r²SCAN on r²SCAN+rVV10 geometries gives a surface Ti atom (bonded to 3 O, and to O of the adsorbate; 0.6 Å above the adsorbate-free surface's top heavy atom) beside reacted O3 (split into O (on Ti) and O2 (on Ti)) on TiN(111), with a full layer of O in the places of the next N, and H on one O in three (coverage 1.08 per nm²) (remark: an idealized termination; other products may be lower) a Bader charge of Ti (ground state) of 2.23 e and a Bader charge of Ti (with the core hole, counting its charge) of 1.89 e. r²SCAN on r²SCAN+rVV10 geometries predicts that a surface Ti atom (bonded to 7 Si, and to Cl of the adsorbate; 0.1 Å above the adsorbate-free surface's top heavy atom) beside reacted AlMe2Cl (inserted into a surface bond) on bare C54-TiSi2(001) (coverage 0.64 per nm²) (remark: the thin slab distorts; the surface is metastable, as it has a lower form; other products may be lower) has a Bader charge of Ti (ground state) of 1.31 e and a Bader charge of Ti (with the core hole, counting its charge) of 0.92 e.